Computed values

Compound & Space group & Case & Functional & Remark & Result & experimental value \\
\hline
tetragonal AgMoRu2 & P4/mmm, #123 & - & HSE06 & - & calculated Eg 0.00 eV & - \\
3R-MoSe2 & R3m, #160 & uniaxial [0001] strain of -2.4%, laterally clamped & rev-vdW-DF2 & - & calculated min. direct gap 1.483 eV & unstrained MoSe2 (P63/mmc): smallest direct gap 1.57 eV (300 K, A exciton transition energy, exciton binding not added) \\
trigonal CsF6HgLi & P3m1, #156 & - & PBEsol & doubtful: the average over energy may be far from the value at the Fermi level itself, and can even change the other way & density of electronic states g(E) within roughly 0.2 eV on either side of the Fermi level 0.861 states/eV per atom & - \\
β-Sn & - & biaxial ε∥ = +1.6%, (100) plane & r2SCAN & - & frequency of the lowest Γ-point optical mode (negative values denote imaginary frequencies) 47.44 cm^-1 & - \\
tetragonal FeMn2Ti3 & P4/mmm, #123 & (001) plane strained biaxially by +3%, remaining dimensions unchanged & r2SCAN & doubtful & net magnetization 0.51 μB per atom & - \\
tetragonal Al2GaZr & I4/mmm, #139 & - & PET-OMAD-S (machine-learned potential) & - & mean atomic volume 17.2 Å³/atom & - \\
rhombohedral Al7N4Sb3 & R3m, #160 & - & LDA & doubtful & density of electronic states g(E) within roughly 0.4 eV on either side of the Fermi level 0.199 states/eV per atom & - \\
tetragonal GaNi2Pd & P4/mmm, #123 & (110) plane strained biaxially by +1.6%, remaining dimensions unchanged & MS-PBEl & - & net magnetization 0.25 μB per atom & - \\
monoclinic Al2InN4Sc & C2/m, #12 & - & r2SCAN & - & shortest bond length from Al to its first coordination sphere 2.063 angstrom; longest Al bond length in the first coordination shell 2.109 angstrom & - \\
tetragonal CaLa2OSn & P4/mmm, #123 & - & WC & - & density of electronic states g(E) within roughly 0.2 eV on either side of the Fermi level 0.882 states/eV per atom & - \\
monoclinic Li2Sc2Se3Te & C2, #5 & - & LDA & - & ΔHf -1.29 eV atom⁻¹ & - \\
InAlTe3 & R3c & - & PBEsol & - & stiffness matrix element C44 13.85 GPa; Poisson's ratio (Voigt–Reuss–Hill average) 0.349; polycrystalline longitudinal sound velocity 3.554 km/s; polycrystalline transverse sound velocity 1.712 km/s; Debye characteristic temperature from elastic data 186.4 K & - \\
tetragonal Cl4Cs2Zn & I4/mmm, #139 & - & r2SCAN & - & calculated min. direct gap 4.248 eV & - \\
triclinic Rb2SSb2Te3 & P1, #1 & - & PBEsol & - & direction-averaged hole mass mh (harmonic mean) 1.596 m0; VRH shear modulus G 5.37 GPa; E_Hill 14.05 GPa; maximum phonon frequency at Γ (simulation cell) 326.8 cm^-1; Poisson's ratio (Voigt–Reuss–Hill average) 0.307; polycrystalline longitudinal sound velocity 2.080 km/s & - \\
monoclinic Br6F3Lu2Y & C2/m, #12 & -1% [001] uniaxial strain & HSE06+D3(BJ) & - & calculated Eg 4.85 eV & - \\
rhombohedral O12TeY6 & R-3, #148 & - & SevenNet-l3i5 (machine-learned potential) & - & ΔHf -3.11 eV atom⁻¹ & - \\